amorphous HfO2 sandwiched between TiN(001) electrodes with 5.2 additional O atoms/nm², Hf atom (bonded to 7 O at 2.05 to 2.40 Å; 2.5 Å from the defect's centre; 3.5 Å into the amorphous HfO2 from the electrode's outer plane) at an O vacancy (2.1 Å into the amorphous HfO2 from the electrode's outer plane) in a stack by LAK ΔSCF on r²SCAN geometries (remark: atoms' shifts narrowly missed their lab check; one small model of the interface; the stack has a lower, rebuilt form; a final state screened by an electron from the metal, up to 1 eV under the poorly screened one; the oxide's binding energies are probably too high) → difference of the Hf 4f binding energy from that of gaseous HfF4 (the solid's counted from the Fermi level, and the gas's from the vacuum level) -8.15 eV